Simulation summary

With HSE06, we obtain for the (11-20) surface of Mg2Cd3SeTe4 (space group R3m) (9.0 Å film) a calculated band gap of 2.47 eV. With r2SCAN, we obtain for Nb7P8Ta (space group Cmm2) a formation energy of -1.10 eV/atom.